DFT results

Crystal; Symmetry; Case; Method; Remark; Result; measured
(0001)-oriented α-Al2O3 with a hydroxylated surface (15.3 bridging OH sites/nm²); -; band of the symmetric C-H stretch of CH3 bonded to Al (2 modes per cell) at the reacting site after the step O-SiMe3* + AlMe3 → O-AlMe2* + SiMe4 (earlier: SiMe3(NMe2) binds at O-H and loses NMe2 as HNMe2), 1.4 nm² supercell; r2SCAN+rVV10; "such values missed their lab check in r2SCAN+rVV10; the product may have lower forms"; "intensity-weighted mean harmonic frequency 2970 1/cm; Morse-corrected vibrational frequency 2841 1/cm; harmonic frequency of the deuterated isotopologue (D replacing H) 2137 1/cm"; -
α-cristobalite SiO2(101) with 4.9 single silanols per nm²; -; reaction O-H* + VCl4 → O-VCl3* + HCl (first ligand exchange), 1.63 nm² cell; transition-state theory on r2SCAN+rVV10; this method missed its lab check on barriers; "log10 k (s⁻¹) for barrier crossing from the adsorbed state, 300 °C 7.8; log10 k (s⁻¹) for barrier crossing from the adsorbed state, 400 °C 8.4"; -
Mo atom inserted into amorphous Ta50C25N25; -; starting positions at the largest voids, after relaxation, mean over sites; DFT (r2SCAN); "not checked against measurements; a learned potential made the glass; an estimate, as the glass settled further at some sites; the glass settled further at some sites"; dissolution energy relative to bulk Mo 0.36 eV; -
lone scandium atom on a free-standing one-layer 1T-PtS2 membrane with two S vacancies, one in each face and as near each other as possible; -; -; r2SCAN+rVV10; "this method missed its lab check; the empty opening is metastable"; "energy at the penetration transition state, referenced to the free atom -6.44 eV; formation energy of the pass-through transition state, referenced to bulk Sc -2.24 eV; energy relative to an adatom on the pristine sheet at the transition state for passing through -1.84 eV"; -
single Hf atom adsorbed at an A-type, square-microfaceted step of Co(0001); -; -; r2SCAN+rVV10; this method missed its lab check on metal adatoms; E_ads at the step foot (vs. free atom, negative = bound) -7.002 eV; -
O vacancy with added NH near the interface of amorphous Al2O3 on β-Ga2O3(-201); -; depth 1.1 Å in β-Ga2O3 (from interface 1); DFT (r2SCAN); "one site in one model; the passivant doesn't stay bonded at the defect; includes a wider rearrangement of the stack; not checked against measurements"; "binding energy (positive if bound) relative to a free NH radical, charge +2 before and after 3.67 eV; binding energy (positive if bound) relative to a free NH radical, charge +1 before and after 4.33 eV; binding energy (positive if bound) relative to a free NH radical (Fermi level at the VBM of β-Ga2O3) 3.67 eV"; -
A-La2O3; -; defect pair of substitutional Si on the La site and an O vacancy defect (Si_La–Vac_O), Q = +3 e, one O site with CN = 6, d(O–La) = 2.73 Å, the other with CN = 4, d(O–La) = 2.37–2.45 Å; DFT (r2SCAN); such values missed their lab check; "initial-state chemical shift of the oxygen 1s binding energy for one atom 1.5 Å from the centre of the defect, referenced to the perfect lattice 0.27 eV; initial-state chemical shift of the oxygen 1s binding energy for one atom 2.4 Å from the centre of the defect, referenced to the perfect lattice 0.82 eV; initial-state chemical shift of the oxygen 1s binding energy for one atom 3.2 Å from the centre of the defect, referenced to the perfect lattice 0.82 eV; initial-state chemical shift of the oxygen 1s binding energy for one atom 3.8 Å from the centre of the defect, referenced to the perfect lattice 0.32 eV; initial-state chemical shift of the oxygen 1s binding energy for one atom 4.3 Å from the centre of the defect, referenced to the perfect lattice 0.45 eV; initial-state chemical shift of the oxygen 1s binding energy for one atom 4.5 Å from the centre of the defect, referenced to the perfect lattice 0.76 eV"; -
the reaction H2O* → OH* + H* on Rh(211) precovered with 1.7 acac per nm²; -; 1.78 nm² cell, acac: acetylacetonate; harmonic transition-state theory on RPBE//rev-vdW-DF2; any barrier to entering the layer is left out; common logarithm of the reaction probability per surface collision from the gas phase at 300 °C, layer blocking not included -8.2; -
uncoated GaN(10-10) substrate; -; ordered monolayer of the carboxylic acid C19H38O2 (R-COOH → RCOO* + H*, R = octadecyl, H* on a surface anion), 2.43 molecules/nm², 2 per cell; rev-vdW-DF2; "this kind of calculation missed its lab check; such tilts were far too large"; mean tilt angle θ of the tails relative to the surface normal 65 degrees; -
isolated Au adatom on Mg(0001); -; -; DFT (PBEsol); the same calculation in r2SCAN+rVV10 missed its lab check on barriers; "hopping barrier along the easiest diffusion direction 0.021 eV; E_exch, barrier for swapping with a top-layer atom 0.459 eV"; -
the reaction (CH3)3CNH2* → CH3C(CH2)(CH3)NH2* + H* on Ru(0001) precovered with 0.6 cymene per nm²; -; 1.59 nm² cell, cymene: p-cymene; optB88-vdW//rev-vdW-DF2; "the same calculation in rev-vdW-DF2 missed its lab check on clean surfaces' barriers; any barrier to entering the layer is left out"; apparent activation barrier, referenced to the gas-phase reactant -0.59 eV; -
cubic Pt(112) surface; Fm-3m, No. 225; stepped surface with (111) terraces, unreconstructed; DFT (PBEsol); not checked against measurements; γ_surf 2.08 J/m²; Pt (Fm-3m): mean surface energy = 2.28 J/m² (at the melting point)
(0001)-oriented β-Si3N4 with 6.0 NH2 and 6.0 NH surface species per nm²; -; "band of the symmetric Si-N stretch of NH bonded to two Si (mixed with the rock of SiH3 bonded to N; skeletal bend at SiH3 bonded to N; one mode per cell) at the reacting site after the step N-H* + SiH3(NiPr2) → N-SiH3* + HNiPr2, 1.5 nm² supercell"; r2SCAN+rVV10; "such values missed their lab check in r2SCAN+rVV10; the product may have lower forms"; wave number (harmonic) 805 1/cm; -
(111)-oriented polar orthorhombic Hf0.5Zr0.5O2 (space group Pca2_1) between short-circuited (0001)-oriented ruthenium electrodes; -; 6 cation planes thick, ordered alloy, hcp Ru strained to fit the film, abrupt single-domain model, polarization counted from cubic fluorite, with Zn in place of all the outermost cations and 1 O removed for each outermost cation at its top interface, at the bottom electrode; LDA on r2SCAN+rVV10 geometries; "the same calculation in r2SCAN+rVV10 missed its lab check; includes any change in the interface's bonding"; ΔΦB for electrons (P away from electrode − P toward electrode) -0.10 eV; -
amorphous InGaZnO4 surface at a coverage of 6.9 OH per nm²; -; "C atom (in C6H17HfN2O; bonded to 2 H, N and C; C-N 1.46 Å, C-C 1.53 Å) of the adsorbed product of the step O-Hf(NEtMe)3* + H2O → O-Hf(NEtMe)2(OH)* + HNEtMe (earlier: Hf(NEtMe)4 binds at O-H and loses NEtMe as HNEtMe), at a coverage of 0.86/nm²"; HSE06 ΔSCF on r2SCAN+rVV10 geometries; "not checked against measurements; one small patch, and a learned potential made the glass; the surface is metastable, as it has a lower form; the product may have lower forms"; EB(C 1s) − EB(C 1s of C bonded to 2 H, N and C in gas-phase Hf(NEtMe)4) -1.10 eV; -
HfO2; Pca21; N on O's site next to N on O's site, charge +1, at a 3-fold site of O, C1 symmetry, local vibrational mode: the only one, mainly a stretch of N-N; HSE06 at r2SCAN's lattice; its lab check passed, but had no case like this; wave number within the harmonic approximation 1154 1/cm; -
gas-phase reaction WOCl4(NCMe) → WOCl4 + MeCN; -; NCMe: acetonitrile; a collision-limit estimate on r2SCAN-D4//PBE0-D3(BJ); not checked against measurements; "common logarithm of an upper bound on the high-pressure-limit rate constant in s⁻¹ at 200 °C 10.7; common logarithm of an upper bound on the high-pressure-limit rate constant in s⁻¹ at 300 °C 11.8; common logarithm of an upper bound on the high-pressure-limit rate constant in s⁻¹ at 400 °C 12.7"; -
Mo–O bond cleavage in MoO2(OH)-OMoO2OH (a cluster model of MoO3) by F⁻ in aqueous solution; -; 6 extra explicit H2O, [etchant] = 1 M, incoming ligand coordinates to the metal first; LC-ωPBE-D3(BJ)/SMD//B3LYP-D4; "this method missed its lab check; includes the metal's uptake of water; the metal may hold too few waters; forms with a further bridge, which can be much lower, were left out"; "Gibbs energy change ΔG for forming the prereaction complex from the separated reactants at 25 °C -39.0 kJ mol⁻¹; Gibbs energy of activation for TS1 measured from the separated reactants (Mo-F formation and H transfer, 25 °C) -18.8 kJ mol⁻¹; relative Gibbs energy ΔG of the intermediate (bond uncleaved, incoming non-water group bound to the metal, 25 °C, separated reactants as zero) -64.2 kJ mol⁻¹; relative free energy of the product complex (PC) at 25 °C, with the sum of the isolated reactants set to zero -34.7 kJ mol⁻¹"; -
β-Ga2O3; C2/m; Al on Ga's site next to Li on Ga's site, charge +1, spin 3/2, on the Ga site with 4 O at a mean 1.84 Å and the Ga site with 6 O at a mean 2.00 Å, about C1 symmetry, nucleus: O with 3 Ga at 1.85 to 2.01 Å, 4.93 Å from the atom with the most spin; hybrid DFT (HSE06); the ground state is unsure; "¹⁷O Fermi contact term -12.1 MHz; uniaxial hyperfine constant b of the oxygen-17 nucleus (A∥ = a + 2b) -8.27 MHz; ¹⁷O quadrupole coupling constant 3.24 MHz; asymmetry of the EFG tensor 0.11; spin density integrated over the atom's Voronoi cell 0.140 electrons; PAW-sphere s spin population of the atom 0.005 electrons"; -
amorphous indium gallium zinc oxide with an atomic ratio of In:Ga:Zn = 1:1:2; -; "Zn atom (bonded to 4 O; 3.83 Å from the defect) at interstitial H (charge -1; as H on metal; nearest metals Zn at 1.6 Å, In at 1.9 Å, Ga at 2.5 Å, Ga at 3.0 Å and Ga at 3.4 Å)"; LAK on r2SCAN geometries; "such values missed their lab check; a learned potential made the glass; usually not the lowest form at this charge; includes a lasting rearrangement of the glass"; ⁶⁷Zn quadrupole coupling constant (C_Q) -9.4 MHz; -
bare TiN (100) substrate; -; "N atom (bonded to 2 C and Hf, and to Ti of the surface; N-C 1.46 to 1.47 Å, N-Hf 2.29 Å, N-surface Ti 2.28 Å; one of 2 alike) of intact adsorbed HfCp(NMe2)3, at a coverage of 0.86/nm²"; PBEsol ΔSCF on r2SCAN+rVV10 geometries; "not checked against measurements; the hole is probably overscreened in this small cell"; core-level N 1s binding-energy shift (relative to N bonded to 2 C and Hf in gaseous HfCp(NMe2)3, a mean over 3 such atoms, after adding the adsorbate-free surface's work function) -0.98 eV; -
Nb(110) with one Nb atom 2.2 Å below the surface replaced by Sc; -; -; r2SCAN+rVV10 on rescaled rev-vdW-DF2 geometries; the same calculation in rev-vdW-DF2 missed its lab check on pure metals; "substitutional formation energy E_form (Sc supplied by solid scandium, Nb removed to solid niobium) 0.71 eV; impurity segregation energy, E(this site) − E(same site type 4.6 Å deep) 0.05 eV"; -
w-AlN; -; defect pair of substitutional Li on the Al site and substitutional Mg on the Al site (Li_Al–Mg_Al), Q = 0, S = 3/2, point group ~Cs; r2SCAN on HSE06 geometries; -; "total spin population on the Al atoms 0.00 electrons; total spin population on the Li atoms 0.10 electrons; total spin population on the Mg atoms 0.01 electrons; total spin population on the N atoms 2.89 electrons"; -
hydroxylated monoclinic-phase ZrO2(-111) at 4.5 bridging OH per nm²; -; "reaction O-AlEt2* + H2O → O-AlEt(OH)* + C2H6 (co-reactant's ligand exchange; following O-H* + AlEt3 → O-AlEt2* + C2H6; the grafted Al is bonded to two O of the surface), 1.33 nm² surface cell"; r2SCAN+rVV10; -; "ZPVE correction to ΔE‡ referenced to the adsorbed reactants -0.07 eV; ΔZPE‡ relative to the separated reactants 0.01 eV; ZPE(adsorbed pre-reaction complex) − ZPE(separated reactants) 0.08 eV"; -
extra Fe atom in organosilicate glass (SiCOH) whose bridges are one-quarter CH2; -; εF = Eg/2, referenced to the VBM; r2SCAN+rVV10 on r2SCAN geometries; "not checked against measurements; the glass is a bond-switching model"; most stable charge state 0.00 e; -
F_O in amorphous In-Zn oxide (In:Zn = 1:1); -; mean of the values at the individual sites; r2SCAN + transition-state theory; "a learned potential made the glass; not checked against measurements; a lower hop is often missed; one hop doesn't show how mobile it is"; "log10 of the F hopping rate in s⁻¹ over the lowest barrier, charge state +1, at 100 °C -10.1; log10 of the F hopping rate in s⁻¹ over the lowest barrier, charge state +1, at 250 °C -3.5; log10 of the F hopping rate in s⁻¹ over the lowest barrier, charge state +1, at 400 °C 0.2"; -
V_Si near the SiO2/4H-SiC(1-100) interface; -; on the 4H-SiC side, 3.7 Å from interface 1, site with 4 C nearest neighbors; HISS; "one site in one model; the defect moves or rebonds away from this site; the same calculation in HSE06 missed its lab check"; "thermodynamic transition level ε(+2/+1) relative to the 4H-SiC valence band maximum 1.37 eV; thermodynamic transition level ε(+1/0) relative to the 4H-SiC valence band maximum 2.28 eV; thermodynamic transition level ε(0/-1) relative to the 4H-SiC valence band maximum 2.05 eV"; -
Pt adatom at a close-packed Ni(100) step; -; -; transition-state theory on r2SCAN+rVV10 with RPBE's prefactor; "this method missed its lab check on barriers; the prefactor is assumed, and may be tenfold off"; "interlayer mass-transport rate per path, exchange mechanism, downward, at 25 °C 0.0028 s⁻¹; interlayer mass-transport rate per path, exchange mechanism, downward, at 100 °C 2.8 s⁻¹; interlayer mass-transport rate per path, exchange mechanism, downward, at 250 °C 7200 s⁻¹; interlayer mass-transport rate per path, exchange mechanism, downward, at 400 °C 560000 s⁻¹"; -
coherent Si0.5Ge0.5/Si(001) heterostructure with Si0.5Ge0.5 strained to the substrate; -; "Si atom (bonded to 2 Si at 2.35 to 2.59 Å and 2 Ge at 2.38 to 2.49 Å; 2.1 Å from the defect's centre; 3.5 Å into the Si0.5Ge0.5 from the interface) at a Ge vacancy (charge -2; 2.1 Å into the Si0.5Ge0.5 from the interface) in a stack"; hybrid DFT (HSE06); one small model of the interface; q_IAO(Si) in the ground state 0.00 e; -
reaction Si2H6* → 2 SiH3* on Co/Si-terminated CoSi(100) precovered with 0.6 iPr-dad per nm²; -; 1.56 nm² cell, iPr-dad: 1,4-diisopropyl-1,4-diazabutadiene; optB88-vdW//rev-vdW-DF2; the same calculation in rev-vdW-DF2 missed its lab check on clean surfaces' barriers; "reverse activation energy relative to the separately adsorbed products 0.91 eV; apparent activation barrier, referenced to the gas-phase reactant -1.64 eV"; -
ZnSe; F-43m; in tension along [110], other stresses relaxed; DFT (r2SCAN); -; "lateral strain ε_lat normal to the plane containing the load axis and [001] at 1% longitudinal tensile strain 0.0 %; lateral strain ε_lat normal to the plane containing the load axis and [001] at 2.5% longitudinal tensile strain 0.0 %; lateral strain ε_lat normal to the plane containing the load axis and [001] at 5% longitudinal tensile strain 0.1 %; lateral strain ε_lat normal to the plane containing the load axis and [001] at 7.5% longitudinal tensile strain 0.2 %; lateral strain ε_lat normal to the plane containing the load axis and [001] at 10% longitudinal tensile strain 0.3 %; lateral strain ε_lat normal to the plane containing the load axis and [001] at 12.5% longitudinal tensile strain 0.6 %"; -
α-In2Se3-like monolayer In2O3; -; uniform P reversal, clamped lattice; DFT (PBEsol); not checked against measurements; ΔEsw 0.79 meV per 5-atom cell; -